First-principles data

Crystal & System & Theory & Remark & Result \\
\hline
substitutional In on an Hf site near the amorphous HfO$_{2}$/amorphous InGa$_{3}$Zn$_{2}$O$_{8}$ interface & 1.4 Å from interface 2 in a-HfO$_{2}$, coordinated by 6 O & HISS & one site in one model; involves a charge at which the stack's own anions bond to each other; not converged with the cell's size; the same calculation in HSE06 missed its lab check & disproportionation energy U_eff for 2 D^q → D^(q+1) + D^(q−1), q = 0 -0.65 eV \\
amorphous GeS2 & reaction S-S + CH3OH → S-OCH3 + H-S of one molecule with one S-S bond, at one 2.06 Å bond picked for a low transition state, with the attacked S bonded to 1 S and 1 Ge, and the leaving S to 1 S and 1 Ge at an angle of 100° to the bond & r2SCAN+rVV10 & this method missed its lab check on reaction energies; a learned potential made the glass; other bonds change too & reaction energy ΔE referenced to the isolated molecule and the bare glass, negative if favorable 1.12 eV \\
V_O+H near the SiO$_{2}$/4H-SiC polar-face interfaces & 3.1 Å into the amorphous SiO$_{2}$ from interface 1, the Si face (0001) of 4H-SiC against SiO$_{2}$ & HSE06 hybrid DFT & one site in one model; shallow levels aren't counted; its rebonding leaves an atom further out short of a bond & most stable defect charge state at the valence-band edge of 4H-SiC 1 e; stable charge state at the CBM of 4H-SiC -1 e \\
α-cristobalite SiO$_{2}$(101) at a hydroxyl coverage of 4.9 nm⁻² (one OH per silanol Si) & reaction O-Zr(NEtMe)3* → O-ZrH(NEtMe)2* + MeN=CHMe (β-hydride elimination; following O-H* + Zr(NEtMe)4 → O-Zr(NEtMe)3* + HNEtMe; the grafted Zr is bonded to one O and one OH of the surface), in-plane supercell area of 1.63 nm² & r2SCAN+rVV10 & - & ZPE correction to the forward activation energy -0.13 eV; zero-point vibrational energy correction to the reaction energy with the products separated -0.20 eV \\
the reaction RuCp2* → Ru(cyclo[CCHCHCHCH])(Cp)* + H* on Ru(10-15) precovered with 1.8 (Cp) per nm² & 1.69 nm² cell & r2SCAN+rVV10//rev-vdW-DF2 & the same calculation in rev-vdW-DF2 missed its lab check on clean surfaces' barriers; an adsorbate's ring lies on the surface, and has nearly left its metal & activation energy from the adsorbed reactant 0.39 eV \\
a Si dangling bond (backed by two O and one Si) near the interface of SiO2 on Si0.75Ge0.25(110) strained to Si & 1.4 Å into the amorphous SiO2 from interface 1, total charge -1, reaction: Si-H → H in one of that atom's back bonds & r2SCAN meta-GGA & one path at one site in one model; the bonds that change differ from those named; an end point may not be fully relaxed; the reactants have a lower arrangement; the same calculation in HSE06 missed its lab check & forward barrier height 0.23 eV \\
elementary step MoOCl$_{3}$* → MoCl$_{3}$* + O* on Si-covered Mo(110) with 10.7 preadsorbed Si atoms per nm² & in-plane cell area 1.12 nm² & rev-vdW-DF2 & this method missed its lab check on clean surfaces' barriers; the surface itself rearranges; only an estimate, as no saddle converged & activation energy from the adsorbed reactant 0.05 eV; transition-state energy referenced to the vapour-phase reactant -2.34 eV; E$_{TS}$(covered) − E$_{TS}$(clean), both relative to the gas phase 2.46 eV \\
β-Si$_{3}$N$_{4}$(0001) functionalized with NH$_{2}$ at 6.0/nm² and NH at 6.0/nm² & band of the N-H stretch of hydrogen-bonded NH bonded to two Si (one mode per cell) at the reacting site after the step Ru(dmbd)(CO)3 → Ru(dmbd)(CO)2* + CO (dmbd = 2,3-dimethylbutadiene), in-plane cell area of 1.5 nm² & r2SCAN+rVV10 & the product may have lower forms & ⟨d⟩ of the stretching bonds 1.012 angstrom; longitudinal interatomic force constant (Cartesian IFC) of the bond 41.1 eV/Å²; d(H···N) 2.20 angstrom \\